DFT results

| Crystal | System | Method | Remark | Result |
|---|---|---|---|---|
| F-43m GaP with [Ge_P] = 1.5×10²¹ cm⁻³ (6.25% of P sites) | periodically doped with neutral impurities, r2SCAN cell parameters from before doping, excluding SOC | r2SCAN meta-GGA | not checked against measurements | free-hole count per dopant 1 |
| a-GaZnO (Ga:Zn = 1:5) | O atom (neighbours Zn at 1.91 Å (which has 4 O), Zn at 1.92 Å (4 O), Zn at 1.99 Å (5 O), Zn at 2.05 Å (4 O)), sample 6, generated by quenching, no defect introduced, smeared by 1 eV, energy axis anchored to the peak position measured for ZnO | LAK with a full core hole on r2SCAN geometries | such values missed their lab check; a learned potential made the glass | photon energy at which the O K-edge absorption cross section first reaches 0.25 Mb 531.87 eV; spectral centroid Ec of the oxygen K-edge absorption in the range 528 to 548 eV 538.99 eV; energy position of peak 1 of 5 in the O K-edge X-ray absorption near-edge structure 534.2 eV; O K-edge NEXAFS peak energy (2nd peak out of 5) 537.5 eV; O K-edge absorption peak energy (3rd of 5 peaks) 540.4 eV; E_peak (O K-edge XAS, peak 4 of 5) 543.4 eV |